* zinc-blende GaP [F-43m], Hf on Ga's site, in its lowest form at each charge: HSE06 (remark: not checked against measurements) one third of the trace of the isotropic elastic dipole tensor, Tr(P)/3, in the +1 charge state with the Fermi energy at the valence-band edge (positive if the defect expands the lattice) 7.1 eV
* zinc-blende InP [F-43m], interstitial K, in the lowest form on its migration path: HSE06 (remark: the same calculation in r2SCAN missed its lab check) one third of the trace of the isotropic elastic dipole tensor, Tr(P)/3, in the +1 charge state with the Fermi energy at the valence-band edge (positive if the defect expands the lattice) 11.3 eV